First-principles data

HSE06 run on CoAl2SO8 in Cmmm, -1.6% biaxial strain in the (001) plane (remark: doubtful: two programs disagree under PBEsol) finished: strain energy per atom = 6.937 meV/atom
PET-OMAD-S (machine-learned potential) run on PdHf5 in Cmmm, +0.5% uniaxial strain parallel to [100] finished: strain energy per atom = 0.158 meV/atom, σ_uniaxial (tensile > 0) = 0.516 GPa
LDA run on 1T-platinum disulfide in P-3m1, +3% biaxial (10-10) strain at constant perpendicular cell length finished: strain energy per atom = 15.95 meV/atom, mean biaxial stress (tension positive) = 4.720 GPa
LDA run on strontium peroxide (SrO2) in I4/mmm, +2% axial strain along [100] at fixed cross-section finished: strain energy per atom = 3.187 meV/atom, σ_uniaxial (tensile > 0) = 3.784 GPa
MACE-MPA-0 (machine-learned potential) run on Cu3Ni2Ru in Pm, +2% biaxial (010) strain at constant perpendicular cell length finished: strain energy per atom = 11.52 meV/atom, mean biaxial stress (tension positive) = 7.295 GPa
PET-OMat-S (machine-learned potential) run on AgBC4N4 in P-43m, +0.8% biaxial strain in the (001) plane finished: strain energy per atom = 0.011 meV/atom, mean biaxial stress (tension positive) = 0.052 GPa
PET-OMat-S+D3(BJ) (machine-learned potential) run on GaIn7Se4S4 in P3m1, -1.5% uniaxial strain parallel to [0001] finished: strain energy per atom = 0.724 meV/atom, σ_uniaxial (tensile > 0) = -0.597 GPa
PET-MAD-S 1.6 (machine-learned potential) run on PtAuAg2 in R-3m, -1.2% uniaxial strain along [0001] finished: strain energy per atom = 1.163 meV/atom, σ_uniaxial (tensile > 0) = -1.723 GPa
LDA+U run on tetragonal BTO in P4mm, under +1.8% shear between [100] and [001] (remark: doubtful) finished: strain energy per atom = 1.632 meV/atom, tangential stress = 2.338 GPa
SevenNet-0 (machine-learned potential) run on Co2RuMgC in P4/mmm, (001) biaxial strain, ε = +1.5% finished: strain energy per atom = 4.935 meV/atom, mean biaxial stress (tension positive) = 4.349 GPa
PBEsol run on NbLi3S2Se2 in Cmm2, (100) biaxial strain, ε = -0.8% finished: strain energy per atom = 0.336 meV/atom, mean biaxial stress (tension positive) = -0.163 GPa
PBEsol run on Pt6IrFe in I4/mmm, (001) biaxial strain, ε = -1% finished: strain energy per atom = 3.837 meV/atom, mean biaxial stress (tension positive) = -4.145 GPa
r2SCAN run on hafnium oxysulfide (HfOS) in P213, +3% uniaxial strain parallel to [001] finished: strain energy per atom = 6.803 meV/atom, σ_uniaxial (tensile > 0) = 4.710 GPa
SevenNet-l3i5 (machine-learned potential) run on LiMgLa2Ru2Si4 in C222, +1.5% biaxial strain in the (001) plane finished: strain energy per atom = 3.318 meV/atom, mean biaxial stress (tension positive) = 1.927 GPa
PET-MAD-S 1.6 (machine-learned potential) run on Ni3Mn3Fe in R3m, +1.6% uniaxial strain parallel to [0001] finished: strain energy per atom = 3.630 meV/atom, σ_uniaxial (tensile > 0) = 6.862 GPa
PET-MAD-S 1.6 (machine-learned potential) run on L12 SnPt3 in Pm-3m, under +1.8% shear between [110] and [001] finished: strain energy per atom = 1.092 meV/atom, tangential stress = 1.204 GPa